First-principles data

| crystal | symmetry | case | theory | remark | average phonon-defect relaxation rate 1/τ at 0.5 THz, force-constant change only [ns⁻¹] | average phonon-defect relaxation rate 1/τ at 1 THz, force-constant change only [ns⁻¹] |
|---|---|---|---|---|---|---|
| rhombohedral IGZO | R3m, No. 160 | tin on the zinc site, ordered model, charge +2, no free-carrier scattering, 1e20 defects/cm³ | HSE06 (partly with r2SCAN force constants) + T-matrix and Boltzmann transport | the same calculation in r2SCAN missed its lab check on dopants that give free carriers; the defect's scattering is probably a little low; the real, disordered material conducts heat much less well | 0.0077 | 0.16 |